Simulation summary

Task: estimate the LAK result for PbFBr in Cmcm (relaxed from P21/m) (remark: doubtful: it includes the strain energy of another functional's geometry).
Answer: E_f -2.07 eV per atom

Q: What does GFN1-xTB (tight binding) give for Ga2AlP2As in I4/mmm?
A: The lowest Γ-point phonon frequency excluding acoustic modes (imaginary reported as negative) is 59.98 cm^-1.

Task: estimate the GGA-PBEsol result for Co2Ag2Cu3 in R3m (at 3 GPa).
Answer: volume per atom 12.5 Å^3/atom

Q: What does SevenNet-0 (machine-learned potential) give for Ni12AlSb3 in P4/mmm?
A: The elastic stiffness c44 is 56.14 GPa, the Poisson's ratio (Hill) is 0.370, the longitudinal sound speed in the polycrystalline material is 5.138 km/s, the shear sound speed (polycrystalline) is 2.331 km/s and the elastic Debye temperature θD is 337.1 K.

Task: estimate the MACE-MPA-0 (machine-learned potential) result for Sr3PbHf2O9 in P-3m1.
Answer: E_f -2.94 eV per atom

Q: What does r²SCAN give for ordered Y3Sc0.5In0.5N4 in P2/m?
A: The computed minimum vertical band gap is 0.906 eV.

Q: What does r²SCAN give for La2Ru3CoAl4 in P-4m2?
A: The elastic stiffness c33 is 153.4 GPa, the elastic stiffness c44 is 12.14 GPa, the Poisson's ratio (Hill) is 0.370, the longitudinal sound speed in the polycrystalline material is 4.648 km/s, the shear sound speed (polycrystalline) is 2.110 km/s and the elastic Debye temperature θD is 266.5 K.

Task: estimate the LDA result for MnAl6Ge2 in P-62m (in the unit cell of MnAl6Si2).
Answer: computed energy band gap 0.00 eV

Q: What does GGA-PBEsol give for BaIn2 in P6/mmm?
A: The B0 is 29 GPa.

Q: What does GGA-PBEsol give for L12 PtNi3 (sheared by +1.2% between the [110] and [001] axes)?
A: The DOS within ~0.2 eV of EF is 1.631 states/eV per atom, the ⟨vF⟩ is 2.530 10⁵ m/s, the electron spin polarization in an energy window around EF is -61.22 %, the largest atomic spin magnetic moment is 0.680 μB, the ΔE vs. the undeformed cell is 0.741 meV per atom and the stress in shear is 1.710 GPa.

Task: estimate the PBEsol+DMFT result for Ni4Cd3Al in I4/mmm.
Answer: computed energy band gap 0.00 eV

Q: What does HSE06 give for Sr2IrRhZn4 in Amm2?
A: The computed energy band gap is 0.00 eV.